{"formula": "Al7BN8", "sg": "Cm", "case": "interstitial Cl, an ordered alloy", "xc": "r²SCAN", "QTAIM charge of the Cl atom with the defect in the -1 charge state [e]": -0.99}
{"formula": "ordered Sc0.125Al0.875N", "sg": "#8", "case": "Cl interstitial (Cl_i), atomically ordered alloy", "xc": "r²SCAN", "remark": "the guest may have taken a host atom's site", "QTAIM charge of the Cl atom with the defect in the +2 charge state [e]": -0.98}
{"formula": "wurtzite ZnO", "sg": "P63mc", "case": "Cl on O's site", "xc": "r²SCAN", "QTAIM charge of the Cl atom with the defect in the +1 charge state [e]": -0.64}
{"formula": "alpha-As2Se3", "case": "Cl interstitial (Cl_i)", "xc": "r2SCAN+rVV10", "QTAIM charge of the Cl atom with the defect in the +1 charge state [e]": -0.45, "QTAIM charge of the Cl atom with the defect in the -1 charge state [e]": -0.59}